RPBE run on (110)-oriented L10-ordered GaMn surface, slab: large finished: adsorption energy of H by RPBE = 0.10 eV, adsorption energy of N by RPBE = 0.06 eV, adsorption energy of H less that of N by RPBE = 0.04 eV
RPBE run on copper aluminum telluride (Cu₄Al₃Te₇) [Cmc2₁], (100) slab finished: adsorption energy of H by RPBE = 0.16 eV, adsorption energy of CO by RPBE = -0.42 eV, adsorption energy of H less that of CO by RPBE = 0.58 eV